First-principles data

formula & case & method & shortest Cu–Cu bond length [Å] & length of the longest copper–copper bond [Å] & surface–adsorbate Cu–O bond length [Å] \\
\hline
bare Cu(111) & surface Cu atom (bonded to 9 Cu, and to O of the adsorbate; 0.1 Å above the adsorbate-free surface's top heavy atom) beside intact adsorbed Si(OEt)4, coverage 0.67 per nm² & r²SCAN+rVV10 & 2.52 & 2.57 & 2.35 \\